First-principles data

Calculations on monoclinic CsCdNpI<sub>6</sub> [C2] with r2SCAN+U yield a saturation magnetization of 0.099 T.
Calculations on monoclinic Sr<sub>2</sub>PtBr<sub>8</sub> [C2/m] with r2SCAN+rVV10 yield a cell volume per atom of 33.6 Å^3/atom.